GFN1-xTB (tight binding) run on ordered Si0.75Ge0.25 (P-4m2) finished: atomic volume = 23 Å³ per atom